r²SCAN predicts that AsAuSb2 [Pmm2] has a volume of 24.0 Å³ per atom.
r²SCAN+U+rVV10 predicts that Rb3K3CrI8 [C2/m] has a formation energy of -1.44 eV per atom.